DFT results

With r²SCAN+rVV10, we obtain for SnMg$_3$O$_4$ [P$\bar{4}$m2] a V/N of 13.4 A^3/atom.

With PBEsol, we obtain for Cu$_2$AgZn [P4mm] a V/N of 13.2 A^3/atom.